Calculated properties

La2Rh4GaAs3 (P-4m2) by r2SCAN -> g(EF) 0.63 per eV per atom
Ca2Mg3Au4 (P21/c) by r2SCAN -> g(EF) 0.39 per eV per atom
La3CSb (P63/mmc) by r2SCAN+rVV10 -> g(EF) 0.72 per eV per atom
TaFeCoSn (F-43m) by r2SCAN -> g(EF) 0.24 per eV per atom
YNi2P2 (P4/nmm) by r2SCAN -> g(EF) 0.30 per eV per atom
MgMn2Fe2(PO4)4 (Pm) by r2SCAN+U -> g(EF) 0.21 per eV per atom
SrPdGa2Ge (Imm2) by r2SCAN -> g(EF) 0.29 per eV per atom
CoIr3 (C2/m) by r2SCAN -> g(EF) 0.80 per eV per atom
MgVRuIr (F-43m) by r2SCAN -> g(EF) 0.093 per eV per atom
Ni2GaAl3 (P-4m2) by r2SCAN -> g(EF) 0.41 per eV per atom
CeRh2Si2 (I4/mmm) by r2SCAN -> g(EF) 0.66 per eV per atom
TbHg (Pm-3m) by r2SCAN -> g(EF) 0.81 per eV per atom